Computed values

Calculations on Cs3HO8Se2 phase III with DFT (r2SCAN) yield an energy above hull of 0.0 meV/atom, a cohesive energy of 3.68 eV/atom and a density of 4.16 g/cm³.
With hybrid DFT (HSE06), we obtain for CaCo2CuF8 (Cmmm) a theoretical least direct gap of 3.33 eV.